DFT results

formula  symmetry  system  method  remark  ionisation energy [eV]  lab value
CoCrO₄ (cobalt chromate)  Cmcm, no. 63  (112) facet, O-terminated, with O beneath, from the bulk band edges  HSE  -  8.1  -
PbBiO(AsO₄)  C2/m, no. 12  (11-1) facet, Pb-terminated, with O beneath, from the bulk band edges  HSE  -  5.6  -
Sr₂SnSbAs  P2₁/m, no. 11  (001) facet, SrSb-terminated, with Sn beneath, from the bulk band edges  r2SCAN+rVV10  -  3.6  -
ordered Sr₀.₅Ca₀.₅MoO₄  I-4m2, no. 119  (110) facet, terminated by 2 O, with SrMo beneath, from the bulk band edges  r²SCAN  -  7.8  -
ordered AuIn₀.₅Al₀.₅Te₂  I-4, no. 82  (102) facet, Au₂InAlTe₃-terminated, with Te beneath, from the bulk band edges  HSE  -  5.3  -
ordered AgGa₀.₅Al₀.₅O₂  P-3m1, no. 164  (10-11) facet, terminated by half a plane of Ga, with O beneath, from the bulk band edges  HSE  -  5.6  -
CaNi2O3(O2)  Pmmn  (021) surface, ending in 2 O over O, from the bulk band edges  HSE  -  6.7  -
ordered Sr₀.₈Ca₀.₂Te  I4/mmm, no. 139  (001) facet, SrTe-terminated, with SrTe and CaTe beneath, from the bulk band edges  HSE  -  4.9  -
NaMoSbO₅  P2₁/c, no. 14  (120) facet, O-terminated, with O, Mo, Na, O, O and SbO beneath, from the bulk band edges  HSE  -  7.8  -
Pr₂SiO₄(CN₂)  P-1, no. 2  (010) facet, N-terminated, with O beneath, from the bulk band edges  HSE  4f levels left out  6.5  -
stannite-type CZTS  -  (110) facet, Cu₂S₂-terminated, with ZnSnS₂ beneath, from the bulk band edges  HSE  -  6.3  Cu2ZnSnS4 (I-4): ionisation energy 5.28 eV (single crystal, XPS)
C₁₂H₆Li₂O₄ (dilithium naphthalenedicarboxylate)  P2₁/c, no. 14  (001) facet, H-terminated, with O beneath, from the bulk band edges  HSE  -  6.2  -
BaSbO₂Cl  Cmcm, no. 63  (110) facet, Ba-terminated, with Cl beneath, from the bulk band edges  r²SCAN  -  3.9  -
Ba₃GaS₄Br  Pnma, no. 62  (100) facet, Br-terminated, with S beneath, from the bulk band edges  r2SCAN+rVV10  -  6.1  -
ordered Hg₀.₂₅Zn₀.₇₅S  Pmn2₁, no. 31  (010) facet, HgZnS-terminated, with S beneath, from the bulk band edges  HSE  -  6.5  -
Ba2MgUO6  Fm-3m  (111) surface, ending in half a plane of Mg over BaO3, from the bulk band edges  HSE  -  5.3  -
BaAg₂MnV₂O₈  P-3, no. 147  (0001) facet, terminated by half a plane of Ba, with O beneath, from the bulk band edges  r2SCAN+U  -  4.5  -
Ba₄WN₄Cl₂  P2₁/m, no. 11  (001) facet, Ba-terminated, with Cl beneath, from the bulk band edges  HSE  -  3.4  -
PbZrF6  Cmme  (001) surface, ending in Pb over 4 F, from the bulk band edges  HSE  -  6.9  -
BaCu₂S₂  Pnma, no. 62  (001) facet, CuS-terminated, with Cu beneath, from the bulk band edges  r²SCAN  -  4.2  -
InSb2S4F  C2/m  (20-1) surface, ending in S over Sb, from the bulk band edges  r2SCAN+rVV10  -  5.4  -
C18H12Dy2O14  P-1  (110) surface, ending in H (out of HO) over O (out of HO), half a plane of H, H (out of HO), O (out of HO) and 2 C, from the bulk band edges  HSE  4f levels left out  7.7  -
La₃SiN₄F  Pnma, no. 62  (010) facet, La-terminated, with N beneath, from the bulk band edges  r²SCAN  -  2.4  -
BiInO3  C2/c  (111) surface, ending in half a plane of O over Bi, from the bulk band edges  HSE  -  6.7  -